Calculated properties

According to HSE06-D3(BJ)//r²SCAN+rVV10, the reaction O-H* + Ru(tmm)(CO)3 → O-Ru(CO)3(tmm·H)* (Ru(tmm)(CO)3 = tricarbonyl(trimethylenemethane)ruthenium) at a full inhibitor layer of CF3COOH (bound by CF3COOH + OH* → C2O2F3* + H2O; 3.4 per nm²), less one molecule per cell, on a-SiO2 with an OH site density of 4.1 sites/nm² (lateral cell area: 1.45 nm²) (remark: not checked against measurements; from a constrained structure, not a true saddle; one patch of a glass that a learned potential made; the slab has a lower form) has a transition-state energy referenced to the reactants at infinite separation of 0.80 eV, an E_a from the adsorbed state of 1.39 eV and a ΔE_TS = E_TS(with inhibitor) − E_TS(without inhibitor), best site on each surface of 0.68 eV.